Simulation summary

Crystal  Symmetry  Case  Functional  Remark  ΔE (vs. Cm phase) [meV/atom]
SiSn  F-43m  -  LDA  -  25.64
GaAlSb2  P-4m2  -  rSCAN  doubtful: it includes the strain energy of another functional's geometry  -7.58
rhombohedral ordered ZnS<sub>0.5</sub>Se<sub>0.5</sub>  R3m  -  PBEsol  -  6.03
hexagonal SiC  P-6m2  -  rSCAN  doubtful: it includes the strain energy of another functional's geometry  650.5
MgZnO2  R-3m  -  SevenNet-0 (machine-learned potential)  -  34.64
wurtzite SiGe  P63mc  -  LAK  doubtful: it includes the strain energy of another functional's geometry  31.43
tetragonal ordered In<sub>0.5</sub>Al<sub>0.5</sub>N  I-42d  -  PBE+D3  doubtful: it includes the strain energy of another functional's geometry  -64.42
ilmenite-type ZnSiO<sub>3</sub>  R-3  -  LDA  doubtful: it includes the strain energy of another functional's geometry  -210.4
orthorhombic LaYO3  Pnma  started as Pna21  r²SCAN  -  -29.20
orthorhombic SnCdO<sub>3</sub>  Pnma  -  PBE  -  -95.43
B1 GeC  -  -  PET-OMat-S (machine-learned potential)  -  510.7
rhombohedral SnZnO<sub>3</sub>  R3c  -  rigid-ion Morse (force field)  -  -247.7
CuPt-type In<sub>0.5</sub>Ga<sub>0.5</sub>As  -  -  PBE  -  13.29
CuZr  Pm-3m  -  PW91  doubtful: it includes the strain energy of another functional's geometry  9.95
cubic CuCo  Pm-3m  -  PW91  doubtful: it includes the strain energy of another functional's geometry  138.8
GaAlN2  P3m1  -  PBEsol  -  1.84
tetragonal ordered PbZr<sub>0.5</sub>Ti<sub>0.5</sub>O<sub>3</sub>  P4mm  -  MACE-MPA-0+D3(BJ) (machine-learned potential)  -  -6.24
hexagonal ordered Sn<sub>0.5</sub>Ge<sub>0.5</sub>  P6<sub>3</sub>mc  -  PBEsol  doubtful: it includes the strain energy of another functional's geometry  -35.85
tetragonal ordered Mg<sub>0.5</sub>Cd<sub>0.5</sub>Te  P-4m2  -  PBE  -  -1.94
rutile-type SiO<sub>2</sub>  -  -  r²SCAN  doubtful: it includes the strain energy of another functional's geometry  121.9
NaLaZr2O6  Fm-3m  -  r²SCAN  doubtful: it includes the strain energy of another functional's geometry  99.00
tetragonal Ta<sub>2</sub>O<sub>5</sub>  I4/mmm  -  PBEsol  -  120.6
tetragonal NbVO<sub>4</sub>  I-4m2  -  AM05  doubtful: it includes the strain energy of another functional's geometry  20.46
orthorhombic ordered CdSe<sub>0.25</sub>Te<sub>0.75</sub>  Pmm2  -  TPSS  doubtful: it includes the strain energy of another functional's geometry  -3.81